DFT results

monoclinic titanium tantalum niobium carbide (Ti2Ta2NbC5) (space group #12), (10-3) slab by r²SCAN -> work function Φ 3.61 eV
tetragonal lutetium nickel arsenide (LuNi4As2) (space group #136), (210) slab, spin polarisation off by r²SCAN -> work function Φ 3.89 eV
monoclinic manganese iron germanide (MnFeGe2) (space group #4), (101) slab by r²SCAN -> work function Φ 4.60 eV
ThCo2Sn2 (space group P4/nmm), (103) surface by r²SCAN -> work function Φ 4.18 eV
Ti6IrGa (space group Pm-3), (111) surface by r²SCAN -> work function Φ 3.58 eV
MnAl3 (space group I4/mmm), (111) surface by r²SCAN -> work function Φ 4.25 eV
trigonal scandium hafnium nitride (Sc2HfN3) (space group #164), (10-12) slab by r²SCAN -> work function Φ 2.02 eV
YZr4N4 (space group C2/m), (201) surface by r²SCAN -> work function Φ 2.91 eV
FeCoB (space group Fmmm), (103) surface by r²SCAN -> work function Φ 4.73 eV
tetragonal Ti-Cu compound Ti2Cu3 (space group #139), (001) slab by r²SCAN -> work function Φ 4.25 eV
hexagonal Pr-Fe-Co compound PrFeCo4 (space group #187), (11-20) slab by r²SCAN -> work function Φ 3.80 eV
tetragonal europium iridium silicide (EuIr2Si2) (space group #139), (001) slab by r²SCAN -> work function Φ 2.39 eV
tetragonal Ru-Pd-Ga compound Ru3PdGa4 (space group #123), (001) slab by r²SCAN -> work function Φ 3.76 eV
V8Co (space group I4/mmm), (301) surface by r²SCAN -> work function Φ 4.59 eV
tetragonal Ti-Re compound TiRe2 (space group #139), (103) slab by r²SCAN -> work function Φ 4.75 eV
tetragonal Fe-Be compound Fe2Be (space group #140), (103) slab by r²SCAN -> work function Φ 4.13 eV